formula; space group; system; functional; remark; result
monoclinic hafnium oxide; -; Tc-for-Hf substitution, net spin 2 μB at charge +1 and 3 μB at charge 0; HISS; such values missed their lab check; FWHM at 0 K of the luminescence from electron capture by a centre of charge +1 0.62 eV
beta-Si3N4; P63/m; S on N's site, on the N site with 3 Si neighbours at a mean 1.73 Å, net spin 1 μB at charge 0 and 0 μB at charge -1; r²SCAN; "one charge is never the lowest (negative U); such values missed their lab check"; full width at half maximum of the emission band at 0 K for hole capture at charge -1 0.61 eV